Simulation summary

With HSE06, we obtain for As on Ga's site near the interface of Al2O3 on cation-terminated In0.5Ga0.5As(001) (0.6 Å into the In0.5Ga0.5As from interface 1, the upper cation-terminated (001) face of In0.5Ga0.5As against Al2O3, at a site bonded to 2 As + 2 O) (remark: one site in one model) a net spin magnetic moment in charge state -2 of 0.00 Bohr magnetons, a nearest-neighbour distance of the As atom (As–O), q = -2 of 1.892 Å and an intrinsic atomic orbital (IAO) partial charge of As in charge state -2 of 0.26 e.

With HSE06, we obtain for B on Si's site with added H near the interface of pseudomorphic Si0.75Ge0.25 on Si(001) (depth in Si0.75Ge0.25 = 7.6 Å, relative to interface 1) (remark: one site in one model; the passivant doesn't stay bonded at the defect) a net spin magnetic moment in charge state -2 of 0.00 Bohr magnetons.

With HSE06, we obtain for interstitial H near the β-Ga2O3(-201)/a-Al2O3 interface (4.3 Å into the β-Ga2O3 from interface 1, bonded to 1 O at charge +1, bonded to 2 Ga at charge -1) (remark: one site in one model) a net spin magnetic moment in charge state -1 of 0.00 Bohr magnetons, a nearest-neighbour distance of the H atom (H–Ga), q = -1 of 1.673 Å and an intrinsic atomic orbital (IAO) partial charge of H in charge state -1 of -0.17 e.

Calculations on extra O atom at an interstitial site near the amorphous HfO2/amorphous In2O3 interface (1.1 Å into the amorphous In2O3 from interface 2, bonded to 2 In + 1 O at charge +2, bonded to 1 Hf + 3 In at charge -2) with HSE06 (remark: one site in one model) yield a net spin magnetic moment in charge state -2 of 0.00 Bohr magnetons, a nearest-neighbour distance of the O atom (O–Hf), q = -2 of 2.027 Å and an intrinsic atomic orbital (IAO) partial charge of O in charge state -2 of -0.79 e.

Calculations on an O vacancy with Mg in place of Hf beside it near the interface of amorphous HfO2 on amorphous SiO2 (depth in a-HfO2 = 1.2 Å, relative to interface 1) with HSE06 (remark: one site in one model) yield a net spin magnetic moment in charge state +1 of 1 Bohr magnetons and a Hirshfeld spin moment of the O atom carrying the most spin, charge state +1 of 0.81 Bohr magnetons.

Calculations on an N vacancy near the interface of SiO2 on GaN(1-100) (1.7 Å into the GaN from interface 1, at a site bonded to 4 Ga) with HSE06 (remark: one site in one model; the defect moves or rebonds away from this site; its rebonding leaves an atom further out short of a bond) yield a net spin magnetic moment in charge state +2 of 1 Bohr magnetons, a shortest Ga-Ga distance across the vacancy in charge state +2 of 3.21 Å and a Hirshfeld spin moment of the Ga atom carrying the most spin, charge state +2 of 0.29 Bohr magnetons.

With HSE06, we obtain for N on O's site near the interface of amorphous Al2O3 on amorphous InGaZn4O7 (1.0 Å into the amorphous InGaZn4O7 from interface 1, at a site bonded to 1 Al + 2 Ga + 1 Zn) (remark: one site in one model) a net spin magnetic moment in charge state +2 of 1 Bohr magnetons, a nearest-neighbour distance of the N atom (N–O), q = +2 of 1.308 Å, an intrinsic atomic orbital (IAO) partial charge of N in charge state +2 of -0.43 e and a Hirshfeld spin moment of the N atom carrying the most spin, charge state +2 of 0.60 Bohr magnetons.

With HSE06, we obtain for a •N≡Ga2Al dangling bond with an added F, near the interface of Si3N4 on polar-face Al0.25Ga0.75N (1.1 Å inside Al0.25Ga0.75N from interface 2, Si3N4/Al0.25Ga0.75N on the (000-1) N face) (remark: one site in one model; the passivant doesn't stay bonded at the defect; the defect moves or rebonds away from this site) a net spin magnetic moment in charge state -1 of 1 Bohr magnetons, a nearest-neighbour distance of the F atom (F–Si), q = -1 of 1.739 Å, an intrinsic atomic orbital (IAO) partial charge of F in charge state -1 of -0.52 e and a Hirshfeld spin moment of the N atom carrying the most spin, charge state -1 of 0.74 Bohr magnetons.